Calculated properties

Formula & Method & net energy change on hopping [eV] & Diffusion barrier [eV] \\
\hline
O migration along the O–Si⁴⁺–O path at the Si(001)/SiO$_2$ interface (model A, around site 1, Si–O–Si angles 118° and 132°) & PET-MAD (a learned potential) & -0.394 & 0.374 \\